orthorhombic molybdenum nickel boride | r2SCAN | median phonon energy weighted by contribution to the resistivity at 77 K: 24 meV